Computed values

distorted, bare (100) slab of cubic TaN, surface Ta atom (bonded to 5 N, and to F of the adsorbate; 0.5 Å below the adsorbate-free surface's top heavy atom; one of 3 alike) beside reacted hexafluorobutadiene (split into C4F2 (on N and Ta) and 4 × F (on Ta)), surface concentration Γ = 0.65 nm⁻² | r²SCAN ΔSCF on r²SCAN+rVV10 geometries (remark: its lab check passed, but had no case like this; the thin slab distorts; the surface is metastable, as it has a lower form; the slab is probably too thin, so it may be 0.4 eV off; its calibration, in a metal, may not carry over; other products may be lower) | Ta 4f7/2 core-level binding energy relative to EF (calibrated against one experimental peak): 24.26 eV